We ran the learned potential PET-MAD, at its own relaxed structure and not DFT's on K₁₅Si₈N₁₂ (P4̄m2, #115) and found that its equilibrium volume predicted by a machine-learned interatomic potential is 33.79 A^3/atom, its E_f (MLIP energies, MLIP-relaxed geometries) is -0.737 eV atom⁻¹ and its machine-learned force field energy above the hull of competing phases at MLFF-optimised geometries is 45 meV/atom. We ran r2SCAN+rVV10 on GeSiN₂S (P1̄, #2) and found that its total magnetic moment per atom is 0.00 μB per atom.